Calculated properties

[SCAN+rVV10] cubic PtHf2 [No. 227], scandium-on-hafnium substitution (14-fold site), 1 out of 16 (remark: doubtful: it includes the strain energy of another functional's geometry): substitution energy = -0.4 eV
[DFT (r2SCAN)] IrTiHf2O8, (010) thin film, thickness ≈ 10 Å, indexed as {110} in the underlying tetragonal cell, S substituted for the outermost O: magnetic moment per atom = 0.1 μ_B/atom
[DFT (PBEsol)] rhombohedral Ga4InP4As(11-20) [No. 160], 7.9 Å thick film: theoretical band gap = 1.1 eV
[rev-vdW-DF2] orthorhombic OsOCl2 [No. 71], atomically thin sheet, 1 monolayer: energy of cleavage = 0.3 J/m2